Calculated properties

formula; symmetry; system; method; remark; result
cubic ordered InP0.5As0.5; F-43m; biaxial ε_∥ = -1.6%, (001) plane; PBEsol; -; "energy relative to the unstrained cell 3.964 meV/atom; mean in-plane stress, positive in tension -1.384 GPa"
hcp Sc; P63/mmc; biaxial ε_∥ = +1.5%, (10-10) plane; MACE-MPA-0 (machine-learned potential); -; "energy relative to the unstrained cell 3.124 meV/atom; mean in-plane stress, positive in tension 1.346 GPa"
monoclinic ordered W0.5Mo0.5O3; P21; biaxial ε_∥ = +2.4%, (001) plane; PBEsol; -; "energy relative to the unstrained cell 2.505 meV/atom; mean in-plane stress, positive in tension 1.552 GPa"
AlCNi3; Pm-3m; -2.25% biaxial strain in the (001) plane, other dimensions held; MACE-MPA-0 (machine-learned potential); -; "energy relative to the unstrained cell 16.12 meV/atom; mean in-plane stress, positive in tension -11.53 GPa"
Al2AsSb; C222; -3% uniaxial strain along [100]; PBE; -; "energy relative to the unstrained cell 4.684 meV/atom; uniaxial stress, positive in tension -1.803 GPa"
cubic Ba2ZrSnO6; Fm-3m; uniaxially strained by +0.75% along [111]; PBE; -; "energy relative to the unstrained cell 0.532 meV/atom; uniaxial stress, positive in tension 1.618 GPa"
CaF2; Fm-3m; +4.5% shear strain between [001] and [110]; SevenNet-l3i5 (machine-learned potential); -; "energy relative to the unstrained cell 2.494 meV/atom; shear stress 1.272 GPa"
rhombohedral ordered Mg0.5Zn0.5O; R-3m; biaxial ε_∥ = +2%, (0001) plane; rigid-ion Morse (force field); -; "energy relative to the unstrained cell 8.134 meV/atom; mean in-plane stress, positive in tension 6.785 GPa"
orthorhombic LiSbO2; Pmma; biaxial ε_∥ = +3%, (001) plane; LDA; doubtful: it relaxed to a cell whose proportions differ from the given one's by over 8%; "energy relative to the unstrained cell 13.91 meV/atom; mean in-plane stress, positive in tension 5.771 GPa"
trigonal NiCuAl; P3m1; biaxial ε_∥ = +1.2%, (10-10) plane; PET-OMAD-S (machine-learned potential); -; "energy relative to the unstrained cell 2.598 meV/atom; mean in-plane stress, positive in tension 2.843 GPa"
trigonal In3B3P5As; P3m1; uniaxially strained by +1% along [0001]; MACE-MPA-0 (machine-learned potential); -; "energy relative to the unstrained cell 0.725 meV/atom; uniaxial stress, positive in tension 1.209 GPa"
monoclinic ordered Al0.5Ga0.5VSe4; C2; biaxial ε_∥ = -1.5%, (001) plane; r2SCAN+D3(BJ)-ATM; doubtful: it includes the strain energy of another functional's geometry; energy relative to the unstrained cell 5.293 meV/atom